CdTe(001) covered by AuAl2; r2SCAN meta-GGA; interface energy per unit area: 1.00 J/m²
Cd2SeTe(110) covered by In; r2SCAN meta-GGA; interface energy per unit area: 0.0868 J/m²
InP(110) covered by HfGe2; r2SCAN meta-GGA; interface energy per unit area: 0.553 J/m²
GaSb(001) covered by Er; r2SCAN meta-GGA; interface energy per unit area: -2.34 J/m²
InAlP2(001) covered by Cr; r2SCAN meta-GGA; interface energy per unit area: 1.04 J/m²
NiSi2 on CdS(0001); r2SCAN meta-GGA; interface energy per unit area: 0.890 J/m²
CdTe(110) covered by V; r2SCAN meta-GGA; interface energy per unit area: 0.766 J/m²
ZrGe2 on SiGe(001); r2SCAN meta-GGA; interface energy per unit area: 1.02 J/m²
Lu on InGaAs2(001); r2SCAN meta-GGA; interface energy per unit area: -3.78 J/m²
AlAs(001) covered by Er; r2SCAN meta-GGA; interface energy per unit area: -2.81 J/m²
AlP(001) covered by Pt; r2SCAN meta-GGA; interface energy per unit area: -1.91 J/m²
BAs(110) covered by Ru; r2SCAN meta-GGA; interface energy per unit area: 1.45 J/m²